(101̄0) Al2 O3 surface [P6₃/mmc], film thickness 7.8 Å by r2SCAN+D3(BJ) => ionization potential 6.52 eV